Computed values

At the r2SCAN with HSE06 band edges + a polaron self-interaction correction level, a zirconium dopant on a carbon site in silicon carbodiimide nitride (space group Aea2, No. 41) (remark: less sure for a partly filled d or f shell; the host's gap may be too narrow) shows a (+1/0) donor level above the valence band of 2.07 eV and a (+1/0) donor level below the conduction band of 3.70 eV.